When Sb2Te3 in Pnma is calculated with PBEsol+D3 (remark: doubtful), the hole effective mass (harmonic mean over directions) is 1.043 m0. In the lab, Sb2Te3 (R-3m) shows a hole mass of 0.34 m_e (lower valence band, pocket principal axis m2).
We ran PBEsol on triclinic SnGe2SiO8 in P-1 and found that its formation enthalpy is -1.94 eV/atom.
When orthorhombic Mn3Fe3Ge2 (manganese iron germanide) in Amm2 is calculated with r2SCAN (remark: doubtful: it includes the strain energy of another functional's geometry), the formation enthalpy is 0.00 eV/atom.
We ran PET-OMAD-S (machine-learned potential) on monoclinic Ta5SbAs3 in Cm and found that its average volume per atom is 18.7 Å3/atom.